First-principles data

orthorhombic strontium metaniobate (SrNb2O6) (space group Pbcn) / PBEsol / heat of formation: -3.0 eV/atom
Sc5Cu4Al (space group P4/mmm), +4.5% uniaxial strain along [100], other dimensions held / HSE06 / computed E_g: 0.0 eV
tetragonal Cs2US4 (space group I4/mmm) / PBEsol / volume per atom: 33 A^3/atom
monoclinic Ta3HfO8 (space group P2/c) / r2SCAN (remark: doubtful: the cells may differ in a second way, such as a distortion that only some of them made, so their differences needn't come from the stated change) / density of states within about 0.4 eV of the Fermi energy: 0.535 states/eV per atom
monoclinic ScTaS4 (space group P2/m) / rVV10 / volume per atom: 21 A^3/atom
EuPd (space group Cmcm) / PET-OMat-S (machine-learned potential) / volume per atom: 25 A^3/atom
orthorhombic RuPt4NiGe4 (space group Amm2) / BEEF-vdW / density of states within about 0.2 eV of the Fermi energy: 0.525 states/eV per atom
hexagonal Mo4GaGeC2 (space group P-6m2), uniaxial strain ∥ [0001]: -1.5% / TM / density of states within about 0.2 eV of the Fermi energy: 0.531 states/eV per atom